Computed values

Cu$_2$Sc$_2$O$_5$ (Pna2$_1$, No. 33) | r²SCAN+U (on a learned potential's structures, which DFT didn't relax again where its forces were small, with any size correction from that potential's own relaxations) (remark: here with no correction for the supercell's size) | V_O hopping barrier E$_{mig}$ for the easiest percolating pathway 1.74 eV
Ba$_4$TiIrO$_8$ (Cmmm, No. 65) | r²SCAN (on a learned potential's structures, which DFT didn't relax again where its forces were small, with any size correction from that potential's own relaxations) (remark: here with no correction for the supercell's size) | V_O hopping barrier E$_{mig}$ for the easiest percolating pathway 1.36 eV
NiSiO3 (R-3), ion: O, by: vacancy, directions: 1 | r²SCAN+U+rVV10 (on a learned potential's structures, which DFT didn't relax again where its forces were small, with any size correction from that potential's own relaxations) | V_O hopping barrier E$_{mig}$ for the easiest percolating pathway 1.22 eV
Cu3MgFe2O8 (R-3m) | r²SCAN+U (on a learned potential's structures, which DFT didn't relax again where its forces were small, with any size correction from that potential's own relaxations) | V_O hopping barrier E$_{mig}$ for the easiest percolating pathway 0.87 eV
K2NiF4-type dicalcium silicate (I4/mmm, No. 139) | r²SCAN (on a learned potential's structures, which DFT didn't relax again where its forces were small, with any size correction from that potential's own relaxations) | V_O hopping barrier E$_{mig}$ for the easiest percolating pathway 0.69 eV
Sr$_3$Zr$_2$O$_7$ (Ccce, No. 68) | r²SCAN (on a learned potential's structures, which DFT didn't relax again where its forces were small, with any size correction from that potential's own relaxations) | V_O hopping barrier E$_{mig}$ for the easiest percolating pathway 0.64 eV
MnIrO$_4$ (Cmmm, No. 65), ion: O, by: vacancy, directions: 1 | r²SCAN (on a learned potential's structures, which DFT didn't relax again where its forces were small, with any size correction from that potential's own relaxations) (remark: here with no correction for the supercell's size) | V_O hopping barrier E$_{mig}$ for the easiest percolating pathway 1.94 eV
Cu$_2$NiTeO$_6$ (I2$_1$2$_1$2$_1$, No. 24) | r²SCAN+U (on a learned potential's structures, which DFT didn't relax again where its forces were small, with any size correction from that potential's own relaxations) (remark: here with no correction for the supercell's size) | V_O hopping barrier E$_{mig}$ for the easiest percolating pathway 1.60 eV
Ca$_6$VO$_8$ (Fm$\bar{3}$m, No. 225) | r²SCAN (on a learned potential's structures, which DFT didn't relax again where its forces were small, with any size correction from that potential's own relaxations) | V_O hopping barrier E$_{mig}$ for the easiest percolating pathway 1.70 eV
SrCu$_2$O$_3$ (Cmmm, No. 65) | r²SCAN+U (on a learned potential's structures, which DFT didn't relax again where its forces were small, with any size correction from that potential's own relaxations) (remark: here with no correction for the supercell's size) | V_O hopping barrier E$_{mig}$ for the easiest percolating pathway 0.48 eV
Sr$_6$MnO$_8$ (Fm$\bar{3}$m, No. 225) | r²SCAN (on a learned potential's structures, which DFT didn't relax again where its forces were small, with any size correction from that potential's own relaxations) (remark: here with no correction for the supercell's size) | V_O hopping barrier E$_{mig}$ for the easiest percolating pathway 0.93 eV
Sr2GdCu3O7 (Pmmm) | r²SCAN+U (on a learned potential's structures, which DFT didn't relax again where its forces were small, with any size correction from that potential's own relaxations) | V_O hopping barrier E$_{mig}$ for the easiest percolating pathway 0.32 eV
Sr$_4$Fe$_3$O$_{10}$ (I4/mmm, No. 139) | r²SCAN+U (on a learned potential's structures, which DFT didn't relax again where its forces were small, with any size correction from that potential's own relaxations) | V_O hopping barrier E$_{mig}$ for the easiest percolating pathway 0.93 eV
nickel tungstate (P2/c, No. 13) | r²SCAN+U (on a learned potential's structures, which DFT didn't relax again where its forces were small, with any size correction from that potential's own relaxations) (remark: here with no correction for the supercell's size) | V_O hopping barrier E$_{mig}$ for the easiest percolating pathway 1.30 eV
LaAuO$_3$ (Pbcm, No. 57) | r²SCAN (on a learned potential's structures, which DFT didn't relax again where its forces were small, with any size correction from that potential's own relaxations) (remark: here with no correction for the supercell's size) | V_O hopping barrier E$_{mig}$ for the easiest percolating pathway 0.91 eV
1:2 ordered perovskite barium magnesium tantalate, ion: O, by: vacancy, directions: 1 | r²SCAN (on a learned potential's structures, which DFT didn't relax again where its forces were small, with any size correction from that potential's own relaxations) | V_O hopping barrier E$_{mig}$ for the easiest percolating pathway 0.83 eV